DFT results

## Ca2Ir2GeSi (P4mm), neutral Ca vacancy (14-fold site), 24-atom cell, from the pure elements
r2SCAN+rVV10 results
formation energy: 2.2 eV

## Zr3PdNiCuAl3 (P-6, hexagonal)
HISS results
density of states within about 0.4 eV of the Fermi level: 0.428 states/eV per atom

## BeCu2SnS4 (I-42m), Cl substituting for S, 1 in 16
PBEsol results
calculated gap between filled and empty levels: 0.000 eV

## Mn4CuO8 (C2/m, monoclinic)
PBEsol results
volume: 11 Å³ per atom

## FeCo4Pt5 (Pmmm, orthorhombic)
PET-OMat-S (machine-learned potential) results
formation energy: -0.1 eV per atom

## FeCoSi (P-62m, hexagonal), neutral V_{Fe} center, 27-site supercell, all Δμ = 0 relative to the elemental phases
PET-OMat-S (machine-learned potential) results
formation energy: 1.4 eV

## TaNb5AsP5 (P1, triclinic), Pb_{As} center, 1 out of 4
r2SCAN results
substitution energy: 3.7 eV

## Hf4Ta4Te3Se (I4mm)
r2SCAN+SOC results
remark: doubtful: it includes the strain energy of another functional's geometry
formation energy: -0.6 eV per atom

## V4SnC2Se (11-20) (P-6m2, hexagonal), film 4.6 angstroms in thickness
PBEsol results
calculated band gap: 0.0 eV

## La3Ir2PtSn3 (P31m, trigonal)
optPBE-vdW results
density of states within about 0.4 eV of the Fermi level: 0.500 states/eV per atom

## Bi2In2Sb2Te9 (C2/m), sheet, 2 layers
SOGGA results
calculated smallest direct gap: 0.426 eV

## LaYAgZn (1 1 0) (F-43m, cubic), film 7.7 angstroms in thickness
r2SCAN+SOC results
remark: doubtful: it includes the strain energy of another functional's geometry
surface energy: 1.0 J/m²

## MgCdZn2Te4 (Amm2, orthorhombic), Al_{Zn} center, 1 out of 8
PBEsol results
remark: doubtful
substitution energy: 1.0 eV

## Mn2TiS4 (C2/m), (010) surface, 8.2 Å film
HSE06 results
remark: doubtful: the result may owe much to the strain of another method's geometry
magnetic moment: 1.4 μB per atom

## Ga4NP2Sb (Pmm2, orthorhombic)
r2SCAN results
lattice constant a: 3.808 Å
lattice constant b: 3.830 Å
lattice constant c: 10.71 Å

## NbRuGe (P-6m2, hexagonal)
vdW-DF-cx results
density of states within about 0.4 eV of the Fermi level: 0.549 states/eV per atom

## FeNi5 (Cmmm), (010) surface, 20.8 Å film
HSEsol results
magnetic moment: 1.2 μB per atom

## Ca2IrPt3Al4 (C222), Si substituting for Al (site 1 of 3), 1 in 12
PBEsol results
substitution energy: 0.2 eV

## CoPd7 (C2/m)
r2SCAN+rVV10 results
density of states within about 0.4 eV of the Fermi level: 1.118 states/eV per atom
spin polarisation near the Fermi level: -30.91 %
largest spin moment on one atom: 2.373 μB

## CuCrO2 (cuprous chromite) (Cmcm, orthorhombic), neutral V_{Cr} center, 32 atoms/cell
PBEsol+DMFT results
largest lasting moment of a d shell in the paramagnet: 2.885 μB
largest instantaneous moment of a d shell: 3.040 μB

## Zr3IrN (Cmcm), Nb substituting for Zr (15-fold site), 1 in 18
PBEsol results
substitution energy: 0.7 eV

## monoclinic gallium telluride, two-dimensional crystal, 2 layers thick
MACE-MPA-0+D3(BJ) (machine-learned potential) results
cleavage energy: 0.3 J/m²

## Mg3Y3IrCuZn (P3, trigonal), neutral V_{Y} center, 27 atoms/cell
r2SCAN results
mean outward shift of the defect site's first shell of neighbours: -0.056 Å
largest shift of a host atom: 0.439 Å

## Ge5Si2C (Pm, monoclinic), neutral F_{i} center, 32-site supercell, all Δμ = 0 relative to the elemental phases
r2SCAN results
formation energy: -1.8 eV

## CuMn2S4 (Fd-3m, cubic)
GAM results
remark: doubtful: it includes the strain energy of another functional's geometry
formation energy: -0.2 eV per atom

## Sc3Ga2Al3N8 (P3m1, trigonal), neutral V_{Al} center (site 3 of 3), 64 atoms/cell
HSE06 results
calculated widest gap near the Fermi level: 1.399 eV
calculated gap between filled and empty levels: 0.523 eV
net spin moment of the cell: 3 μB
largest spin moment on one atom: 0.659 μB

## InAlPSb (P1, triclinic), neutral V_{In} center (site 2 of 4), 32 atoms/cell
EV93 results
remark: doubtful: the moment doesn't fit the electron count, so bands are partly filled on this k-mesh
calculated widest gap near the Fermi level: 0.629 eV
calculated gap between filled and empty levels: 0.000 eV

## BaIr4In6, thin (001)-oriented layer, thickness ≈ 10 Å, indices referred to the ordered cell
mBEEF results
density of states within about 0.2 eV of the Fermi level: 0.678 states/eV per atom

## InAlBSb3 (Imm2, orthorhombic), neutral V_{In} center, 30 atoms/cell
r2SCAN+SOC results
density of states within about 0.4 eV of the Fermi level: 0.185 states/eV per atom

## CsSnF2Br (0 1 0) (Cm, monoclinic), film 7.1 angstroms in thickness
HSE12s results
calculated smallest direct gap: 4.072 eV

## InGaAlP3 (1 1 0) (Cmc2_1, orthorhombic), film 11.6 angstroms in thickness
HISS results
electron affinity: 3.6 eV

## Zr8NO2 (10-10) (P-3m1, trigonal), film 11.7 angstroms in thickness
PBEsol results
work function: 3.2 eV